Simulation summary

Crystal & Space group & lab value & Method & Result \\
\hline
Ni$_{2}$MgO$_{4}$ & I4$_{1}$/amd & - & r2SCAN+U & density 4.90 g/cm³; energy above competing phases 37 meV/atom \\
lanthanum phosphate & P2$_{1}$/c & density 5.08 g/cm³ (monazite, calculated from cell) & r²SCAN & density 5.03 g/cm³; energy above competing phases -179 meV/atom; cohesive energy 6.41 eV/atom \\
2Ha-tantalum diselenide & - & density 8.66 g/cm³ (2H) & rev-vdW-DF2 & density 8.43 g/cm³; energy above competing phases 5 meV/atom; states at Fermi level 0.93 per eV per atom \\
NiAs-type titanium monoantimonide & P6$_{3}$/mmc & - & r2SCAN+rVV10 & density 6.44 g/cm³; energy above competing phases -37 meV/atom; cohesive energy 4.41 eV/atom; states at Fermi level 0.76 per eV per atom \\
Ag2CdSiS4 & I-4 & - & r²SCAN & density 4.50 g/cm³; energy above competing phases -10 meV/atom; cohesive energy 3.49 eV/atom \\
LaCu2Si2 & I4/mmm & - & r²SCAN & density 6.29 g/cm³; energy above competing phases -60 meV/atom; cohesive energy 4.83 eV/atom; states at Fermi level 0.28 per eV per atom \\
Ni$_{2}$Tm$_{6}$Si & Immm & - & r²SCAN & density 9.41 g/cm³; states at Fermi level 0.79 per eV per atom \\
LaAsO$_{3}$ & P2$_{1}$/m & - & r²SCAN & density 6.13 g/cm³; energy above competing phases -37 meV/atom; cohesive energy 5.71 eV/atom \\